DFT results

| Compound | Space group | System | Functional | Remark | Result |
|---|---|---|---|---|---|
| one Xe atom on free-standing monolayer h-BN with a ten-atom hole (two fused rings) whose 8 rim atoms each carry one H | - | the relaxed defect's two sides differ, and one is called the upper | HSE06-D3(BJ) on r²SCAN+rVV10 geometries | r2SCAN+rVV10 missed its lab check on the few such cases measured; partly strain, at r2SCAN+rVV10's lattice constant | energy at the top of the permeation barrier, measured from the gas-phase level 0.68 eV; barrier to pass through the sheet from its physisorption well on the upper side 0.87 eV |
| tetragonal hafnium orthosilicate (HfSiO4) | I41/amd | Hf-site vacancy, charge -2, atom: O with 1 O at 1.49 Å and 1 Si at 1.70 Å, 1.9 Å from the defect | r²SCAN ΔSCF | such values missed their lab check | initial-state contribution to the O 1s core-level shift relative to the perfect crystal 1.56 eV |
| Rh(CH2CHCH2)(CH2CCH2)* decomposition to Rh(CH2CHCH2)* + CH2CCH2* on an Si-terminated MnP-type RhSi(011) slab with axes labelled so that b < a < c | - | - | rev-vdW-DF2 | this method missed its lab check | barrier height from the adsorbed reactant to the transition state 0.93 eV |
| amorphous Ga2O3 | - | Ga atom (with a share of the trapped electrons; neighbours O at 1.89, 1.95 and 1.96 Å; nearest metal Ga at 2.42 Å; 3.6 Å from the defect) at interstitial H (charge -1; as a hydroxyl; nearest metals Ga at 2.6 Å, Ga at 2.6 Å, Ga at 2.8 Å, Ga at 2.9 Å and Ga at 3.1 Å) | LAK on r²SCAN geometries | such values missed their lab check; a learned potential made the glass; metals trap two of the electrons, and in HSE06 such forms are almost never as stable as charge +1; includes a lasting rearrangement of the glass | ⁷¹Ga C_Q -27.9 MHz; EFG asymmetry parameter η 0.35 |